Computed values

A Sb-for-Ge substitution in chalcopyrite cadmium germanium diphosphide was studied in r2SCAN with HSE06 band edges, where its transition level above valence band (+1/0) equals 1.39 eV, its transition level below conduction band (+1/0) equals 0.28 eV, its transition level above valence band (0/-1) equals 1.52 eV and its transition level below conduction band (0/-1) equals 0.15 eV.